Simulation summary

* cubic ZnS (F-43m) with Cl/(Cl+S) = 3.12% (8.0×10²⁰ cm⁻³), periodic array of neutral dopants, at the undoped r2SCAN lattice, no spin-orbit coupling: TASK on r2SCAN geometries (remark: not checked against measurements) Fermi level relative to the conduction band minimum in the rigid-band model of the undoped host with the same number of electrons 0.859 eV, rigid-band DOS at E$_F$ of the host at the same n-type carrier concentration 4.5e+21 per eV per cm³
* a single Pt adatom on hydroxylated monoclinic HfO2(-111), with 2.3 terminal OH and 2.3 bridging OH per nm², unreacted with the surface: PBEsol (remark: the same calculation in r2SCAN+rVV10 missed its lab check; the program warned about an electronic state) adatom binding energy E$_b$, free-atom reference (positive = bound) 4.16 eV
* reaction Co(tmeda)Cl2* → CoCl2* + tmeda* on Si-terminated CoSi2(111), tmeda: tetramethylethylenediamine: harmonic transition-state theory on r2SCAN+rVV10//rev-vdW-DF2 (remark: the same calculation in rev-vdW-DF2 missed its lab check on barriers; a lower minimum than the products' lies just after the saddle) 300 °C reverse rate constant per site at unit coverages, log10(k/s⁻¹) 4.7
* AlAs (F-43m) with a substitutional cadmium concentration of 1.4×10²¹ cm⁻³ (6.25% of the aluminum sublattice), periodic array of neutral dopants, at the undoped r2SCAN lattice, no spin-orbit coupling: TASK on r2SCAN geometries (remark: not checked against measurements) doping-induced valence band edge shift (aligned at the host cores) 0.222 eV, unfolded spectral weight of the valence band maximum 81 %, cadmium character of the valence band edge 6.7 %, ΔE$_{CBM}$ (doped minus undoped, host cores aligned) 0.111 eV, conduction-band-edge spectral weight after doping 97 %, Cd contribution to the conduction band minimum 3.2 %
* reaction Al(N(CH3)2)2(hfac)* → Al(N(CH3)2)2* + hfac* on Al/Cu-terminated η2-CuAl(001) (axes b < c < a), hfac: hexafluoroacetylacetonate: rev-vdW-DF2 (remark: this method missed its lab check; the barrier may be too low, as DFT didn't follow the whole path) activation energy (E$_a$) relative to the adsorbed reactant state 0.82 eV, transition-state energy referenced to the vapour-phase reactant -2.96 eV
* beta-Ga2O3 [C2/m], Fe on Ga's site next to interstitial H, in its lowest form at each charge: HSE06 (remark: the pair may not be bound; the supercell may bias an open shell's anisotropy; not checked against measurements) formation enthalpy change ΔH$_f$ of the defect (q = +2, E$_F$ = E$_{VBM}$) at -1.5% hydrostatic volumetric strain 42 meV, formation enthalpy change ΔH$_f$ of the defect (q = +2, E$_F$ = E$_{VBM}$) at +1.5% hydrostatic volumetric strain -47 meV, formation energy at -2% (001) biaxial strain relative to the unstrained crystal, charge state +2, Fermi level at the valence band maximum 7 meV, formation energy at +2% (001) biaxial strain relative to the unstrained crystal, charge state +2, Fermi level at the valence band maximum 125 meV, ΔE^f (q = +2, E$_F$ = E$_v$, σ ∥ [100], ε = -1%) 33 meV, ΔE^f (q = +2, E$_F$ = E$_v$, σ ∥ [100], ε = +1%) -35 meV
* a-Hf$_{0.5}$Zr$_{0.5}$O$_2$/a-SiO$_2$ stack, O atom (bonded to 3 Zr at 2.02 to 2.20 Å; 2.1 Å from the defect's centre; 5.1 Å into the amorphous Hf0.5Zr0.5O2 from the interface) at an O vacancy (charge +2; 5.6 Å into the amorphous Hf0.5Zr0.5O2 from the interface) in a stack: PBEsol ΔSCF on HSE06 geometries (remark: atoms' shifts narrowly missed their lab check; one small model of the interface; includes a wider rearrangement of the stack) O 1s chemical shift from the average binding energy in the bulk-like region of the amorphous Hf$_{0.5}$Zr$_{0.5}$O$_2$ in the absence of the defect 0.26 eV, initial-state term of the O 1s XPS chemical shift, measured from the mean peak position within the amorphous Hf$_{0.5}$Zr$_{0.5}$O$_2$ layer of the model without the defect 0.31 eV, final-state shift ΔE$_{FS}$(O 1s) vs. the mean line inside a-Hf$_{0.5}$Zr$_{0.5}$O$_2$ without the defect -0.05 eV
* amorphous Ga-Zn-O with Ga:Zn = 1:2, Zn atom (bonded to 4 O at 1.87 to 2.07 Å), defect-free, quenched sample 7: r2SCAN with semicore states (remark: such values missed their lab check; a learned potential made the glass; the sign means little, as η is near 1) zinc-67 quadrupolar coupling C_Q 20.3 MHz
* indium adatom on free-standing single-layer 1T-SnSe$_2$: HSE06 (remark: the defect holds the carrier little better than the perfect sheet does; such values missed their lab check) (2+/+) defect level above the top of the valence band -0.53 eV, (2+/+) defect level below the bottom of the conduction band 2.06 eV, charge-state transition energy E(+2/+1) on the absolute vacuum scale -7.11 eV
* Ge-doped InSb (F-43m, 9.0×10²⁰ cm⁻³, 6.25% of Sb sites substituted), periodic array of neutral dopants, at the undoped r2SCAN+rVV10 lattice, no spin-orbit coupling: r2SCAN (remark: the same calculation in HSE06 missed its lab check) upward shift of the absorption onset energy 0.546 eV, hole optical mass 0.397 m0, bare plasma frequency ω$_p$ 1.77 eV
* monoclinic ZrO$_2$, Mo atom occupying a Zr lattice site (Mo$_\text{Zr}$), charge -1, spin 3/2, about C1 symmetry, nucleus: Zr with 7 O at 2.06 to 2.27 Å, 3.18 Å from the atom with the most spin: HSE06 spin density integrated over the atom's Voronoi cell 0.003 electrons, s contribution to the site's PAW-sphere spin magnetisation 0.002 electrons, d-projected spin magnetization within the atom's PAW sphere 0.001 electrons
* pristine Ir(111) slab, band of the antisymmetric deformation of CH3 bonded to N (the lower in wavenumber of 2 such; one mode per cell) at the reacting site after the step SiMe3* → SiMe2* + Me* (earlier: SiMe3(NMe2) dissociates at its bond to NMe2), 1.0 nm² cell: r2SCAN+rVV10 (remark: such values missed their lab check in r2SCAN+rVV10; the product may have lower forms) harmonic frequency 1381 cm⁻¹, vibrational wavenumber in the harmonic approximation with hydrogen exchanged for deuterium 990 cm⁻¹
* reaction Al(CH3)* → Al* + CH3* on Al/Ir-terminated IrAl(110) precovered with 9.8 Al per nm², 1.02 nm² cell: optB88-vdW//rev-vdW-DF2 (remark: this method puts whole depositions too far uphill; an adsorbed state may be short-lived; the search may have missed a lower arrangement of the layer) energy change of the surface reaction, each species adsorbed on its own -0.24 eV
* zinc-blende ZnS, Ta at an interstitial site (Ta$_\text{i}$): HSE06 (remark: a lower state may be missing; spin-orbit coupling matters here, and is left out; less sure for a partly filled d or f shell; a charge may not be stable; an unsure finite-size correction; the host's gap may be too narrow; this method missed its lab check) (5+/3+) defect level above the top of the valence band 0.06 eV, (5+/3+) defect level below the bottom of the conduction band 3.32 eV
* SiH$_2$I$_2$* dissociation to SiHI$_2$* + H* on the (100) face of Ni-terminated δ-Ni$_2$Si, axes chosen so that b < a < c, carrying 5.7 I per nm², 1.05 nm² cell: rev-vdW-DF2 (remark: this method missed its lab check on clean surfaces' barriers) E$_a$,rev (from separately adsorbed products) 0.63 eV, transition-state energy referenced to the vapour-phase reactant -0.91 eV, ΔE$_a$,app (covered − clean), with gas-phase reference states 1.56 eV
* clean Si0.25Ge0.75(001)-2×1, band of the rock of CH3 bonded to Si (mixed with the wag of SiH2 bonded to C and Si; 2 modes per cell) at the reacting site after the step SiH3CH3(g) → SiH2CH3* + H* (at the two atoms of one dimer (bare Si and bare Si)), 2.5 nm² cell: r2SCAN+rVV10 (remark: the product may have lower forms) harmonic freq. (intensity-weighted avg.) 868 cm⁻¹, vibrational wavenumber in the harmonic approximation with hydrogen exchanged for deuterium 677 cm⁻¹
* the aqueous cleavage of the Si-O bond of Si(OSiH3)3-OH (a cluster model of SiO2) by water (helped by ethylenediamine), 3 further explicit waters, etchant at 1 mol/L, associative path: B3LYP-D4/C-PCM (remark: this method missed its lab check) ΔG at 25 °C from the lower to the upper of the two points defining the ωB97M-V barrier 65.0 kJ/mol
* activated complex through which CH$_4$ oxidatively adds to Pt(PF$_3$)$_3$ in the gas phase to yield PtH(CH$_3$)(PF$_3$)$_3$, singlet path: ωB97X-D3(BJ) absolute value of the imaginary frequency 774 cm⁻¹, Hirshfeld partial charge summed over the first reactant's atoms 0.08 e
* amorphous Ga-Zn-O with Ga:Zn = 1:5, O atom (bonded to 2 Ga and 1 Zn; 2.72 Å from the defect) at an O vacancy holding two H (charge 0; as two H on metals; the missing O was bonded to 2 Ga and 1 Zn; nearest metals Ga at 1.8 Å, Zn at 2.0 Å, Ga at 2.8 Å, Zn at 3.2 Å and Zn at 3.3 Å): HSE06 on r2SCAN geometries (remark: such values missed their lab check; a learned potential made the glass; includes a lasting rearrangement of the glass; the sign means little, as η is near 1) ¹⁷O quadrupolar coupling constant C_Q -5.09 MHz
* amorphous Ga-Zn-O with Ga:Zn = 1:1, O atom (bonded to 2 Ga and 1 Zn; 3.76 Å from the defect) at an O vacancy (charge 0; the missing O was bonded to 2 Ga and 1 Zn; nearest metals Ga at 1.4 Å, Zn at 1.9 Å, Ga at 2.0 Å, Ga at 3.3 Å and Ga at 3.4 Å): LAK on r2SCAN geometries (remark: such values missed their lab check; a learned potential made the glass) ¹⁷O quadrupolar coupling constant C_Q 5.06 MHz
* monoclinic P21/c Hf$_{0.5}$Zr$_{0.5}$O$_2$ co-doped with Y (12.5%) and Mo (6.25%) on the cation sublattice, stress-free, one quasi-random Hf13Zr13Y4Mo2O64 cell: r2SCAN+rVV10 average Bader charge of Y 2.24 e, average Bader charge of Hf 2.72 e, average Bader charge of Zr 2.68 e, average Bader charge of Mo 2.85 e, average Bader charge of O -1.33 e
* amorphous In-Zn-O with In:Zn = 1:5, In atom (bonded to 6 O at 2.11 to 2.44 Å), defect-free, quenched sample 5: LAK on r2SCAN geometries (remark: such values missed their lab check, which had only other elements; a learned potential made the glass) ¹¹⁵In NMR quadrupolar coupling parameter C_Q 116 MHz
* single Si vacancy at the Si-terminated C11b-MoSi$_2$(112) surface, top atoms shifted to the lowest form found in the cut's own cell: r2SCAN (remark: this method missed its lab check on pure metals' adatoms; may depend on the cell's size; this form of the face wouldn't be stable in equilibrium) energy barrier to migration parallel to [11-1] 1.04 eV, energy barrier to migration at right angles to [11-1] 0.24 eV
* C [Fd-3m], Mg on C's site next to interstitial H, charge +1, spin 1, about C3v symmetry, nucleus: C with 3 C at 1.47 to 1.53 Å and 1 Mg at 1.83 Å, with the most spin, mean of 3 alike: DD-PBE0 on HSE06 geometries isotropic ¹³C hyperfine coupling constant 24.9 MHz, anisotropic ¹³C HFC A$_{aniso}$ (A∥ = A$_{iso}$ + 2A_aniso) 24.3 MHz, spin density integrated over the atom's Voronoi cell 0.389 electrons
* HfAl$_2$O$_5$ with an amorphous structure, reaction Hf-O + NH3 → Hf-NH2 + H-O of one molecule with one Hf-O bond, at one 2.12 Å bond picked as typical, with the attacked Hf bonded to 6 O, and the leaving O to 2 Al and 1 Hf at angles of 117° and 132° to the bond, with the molecule beside it, before it reacts: r2SCAN+rVV10 (remark: a learned potential made the glass; other bonds change too) Bader atomic charge Q of the attacked hafnium centre 2.67 e, AIM charge on the departing oxygen atom -1.56 e, Bader charge of the nitrogen from the molecule -1.42 e, Bader charge of the transferred hydrogen 0.44 e
* Sb$_2$Te$_3$, knocked-on tellurium atom, tetradymite structure, bonded to 6 Sb, 140-atom cell at 0 K, at r2SCAN+rVV10's lattice, kicked about 3° off [11-20], 45° from pointing at a bonded neighbour, on a line that passes 0.2 Å from the Te atom 4.3 Å ahead, one trajectory after a recoil of 22.6 eV: PBEsol on r2SCAN geometries (remark: not checked against measurements; may depend on the cell's size, as an interstitial ended nearer an image of its vacancy) excess energy of the relaxed damaged cell over the undamaged cell 3.65 eV
* amorphous SiBCN with 8 at.% H (Si$_{28}$B$_{24}$N$_{54}$C$_8$H$_{10}$ model), reaction B-C + HBr → B-Br + H-C of one molecule with one B-C bond, at one 1.61 Å bond picked for a low transition state and for a low product, with the attacked B bonded to 2 N and 1 C, and the leaving C to 4 B at angles of 109°, 111° and 118° to the bond, with the molecule beside it, before it reacts: r2SCAN+rVV10 (remark: the glass is a bond-switching model) B–C distance (attacked atom to leaving atom) 1.61 angstrom, distance between the attacked B and the Br of the molecule 4.92 angstrom, distance between the attacking molecule's bromine and the transferring hydrogen 1.53 angstrom, distance d(C–H) between the leaving and transferred atoms 6.50 angstrom
* (NH$_2$ + H)/AlN(10-10) (one Al-NH$_2$ bond per top Al, one N-H bond per top N), C atom (in C3H10AlN2O; bonded to H, O and 2 C) of the adsorbed product of the step N-AlMe(OiPr)* + N2H4 → N-Al(OiPr)(NHNH2)* + CH4 (earlier: AlMe2(OiPr) monomer binds at N-H and loses Me as CH4), coverage 1.08 per nm²: r2SCAN+rVV10 (remark: the product may have lower forms) internuclear distance of the carbon-hydrogen bond 1.11 angstrom, internuclear distance of the carbon-oxygen bond 1.41 angstrom, r(C-C) 1.53 angstrom, height along the surface normal, measured from the adsorbate-free slab's topmost heavy atom 2.2 angstrom
* α-GaN, Ru atom occupying a Ga lattice site (Ru$_\text{Ga}$), charge +2, spin 1/2, about Cs symmetry, nucleus: Ru with 4 N at 1.88 to 1.93 Å, part of the defect and with the most spin: PBEsol on HSE06 geometries (remark: transition-metal guests' couplings missed their lab check; the orbital term is left out, and may be large) A$_{iso}$(¹⁰¹Ru) 33.4 MHz, dipolar hyperfine coupling T of ruthenium-101 (A∥ = a$_{iso}$ + 2T) -24.1 MHz
* hydroxylated wurtzite ZnO (10-10) with terminal OH, bridging OH and H$_2$O densities of 3.0, 3.0 and 3.0 nm⁻² respectively, reaction O-H* + MgCp2 → O-Mg(C5H5)* + CpH (first ligand exchange), 1.34 nm² cell: transition-state theory on r2SCAN+rVV10 (remark: this method missed its lab check on barriers; a higher saddle may lie on the way; other bonds change too) log10 k (s⁻¹) for barrier crossing from the adsorbed state, 100 °C 8.0, log10 k (s⁻¹) for barrier crossing from the adsorbed state, 200 °C 9.1, log10 k (s⁻¹) for barrier crossing from the adsorbed state, 300 °C 9.8, log10 k (s⁻¹) for barrier crossing from the adsorbed state, 400 °C 10.3
* V_In near the interface of Al$_2$O$_3$ with cation-terminated In$_{0.5}$Ga$_{0.5}$As(001), 6.4 Å into the In0.5Ga0.5As from interface 2, the lower cation-terminated (001) face of In0.5Ga0.5As against Al2O3, at a site bonded to 4 As: TASK (remark: one site in one model; the same calculation in HSE06 missed its lab check) -2/-3 CTL relative to the In$_{0.5}$Ga$_{0.5}$As VBM 0.70 eV
* the reaction ZrF2* + H* → ZrF* + HF* on Si-terminated ZrSi2(021) (axes c < a < b): rev-vdW-DF2 (remark: this method missed its lab check; the saddle is only one stage's, and another may be higher; DFT didn't follow the whole path) barrier height from the separately adsorbed reactants 2.07 eV